First-principles data

| Formula | System | Functional | Result |
|---|---|---|---|
| aluminum–titanium co-doped tetragonal ZrO$_2$ (P42/nmc), on 12.5% and 6.25% of cation sites respectively, with 3.12% of O sites vacant as compensation | fully relaxed, single Zr$_{26}$Al$_4$Ti$_2$O$_{62}$ SQS | r²SCAN+rVV10 | effective coordination number of aluminum 4.4; average length of bonds to Al 1.823 Å; effective coordination number of zirconium 6.4; average length of bonds to Zr 2.137 Å; effective coordination number of titanium 4.6; average length of bonds to Ti 1.908 Å |
| zinc blende AlN with Ca on 4.17% of the cation sites and V on 2.08% of the cation sites | stress-free, one quasi-random Al45Ca2VN48 cell | r²SCAN+rVV10 | effective coordination number of aluminum 4.0; average length of bonds to Al 1.894 Å; effective coordination number of vanadium 4.0; average length of bonds to V 1.823 Å; effective coordination number of calcium 4.0; average length of bonds to Ca 2.206 Å |
| zinc and vanadium co-doped AlN, rocksalt phase, at 25% and 12.5% of the cation sites, respectively | fully relaxed, single Al$_{30}$Zn$_{12}$V$_6$N$_{48}$ SQS | r²SCAN+rVV10 | effective coordination number of aluminum 5.8; average length of bonds to Al 2.031 Å; effective coordination number of vanadium 4.4; average length of bonds to V 1.912 Å; effective coordination number of zinc 5.8; average length of bonds to Zn 2.134 Å |
| (Li, Ta)-codoped w-AlN with Li on 4.17% and Ta on 4.17% of cation sites | fully relaxed, single Al$_{44}$Li$_2$Ta$_2$N$_{48}$ SQS | r²SCAN+rVV10 | effective coordination number of aluminum 3.9; average length of bonds to Al 1.888 Å; effective coordination number of lithium 3.9; average length of bonds to Li 2.044 Å; effective coordination number of tantalum 4.0; average length of bonds to Ta 1.941 Å |
| (Ca, Hf)-codoped w-Al$_{0.75}$Sc$_{0.25}$N with Ca on 2.08% and Hf on 2.08% of cation sites | fully relaxed, single Al$_{34}$Sc$_{12}$HfCaN$_{48}$ SQS | r²SCAN+rVV10 | effective coordination number of aluminum 4.0; average length of bonds to Al 1.904 Å; effective coordination number of scandium 4.0; average length of bonds to Sc 2.077 Å; effective coordination number of calcium 4.0; average length of bonds to Ca 2.237 Å |
| halite-type Al$_{0.67}$Sc$_{0.33}$N with boron replacing 12.5% of the host cations | fully relaxed, single Al$_{26}$Sc$_{16}$B$_6$N$_{48}$ SQS | r²SCAN+rVV10 | effective coordination number of aluminum 5.4; average length of bonds to Al 2.044 Å; effective coordination number of scandium 5.7; average length of bonds to Sc 2.170 Å; effective coordination number of boron 2.9; average length of bonds to B 1.493 Å |
| h-BN-like AlN with 16.7% Y substitution on the cation sublattice, layers constrained to be planar | ε$_{xx}$ = ε$_{yy}$ = -1% referred to the wurtzite phase's (0001) plane, one SQS realization, Al$_{40}$Y$_8$N$_{48}$ | r²SCAN+rVV10 | effective coordination number of aluminum 3.3; average length of bonds to Al 1.817 Å; effective coordination number of yttrium 4.3; average length of bonds to Y 2.161 Å; effective coordination number of nitrogen 3.0; average length of bonds to N 1.830 Å |
| AlN in the sodium chloride structure with Ti occupying 4.17% of the cation positions and C occupying 4.17% of the anion positions | fully relaxed, single Al$_{46}$Ti$_2$C$_2$N$_{46}$ SQS | r²SCAN+rVV10 | effective coordination number of aluminum 6.0; average length of bonds to Al 2.025 Å; effective coordination number of titanium 5.7; average length of bonds to Ti 2.050 Å; effective coordination number of nitrogen 6.0; average length of bonds to N 2.026 Å |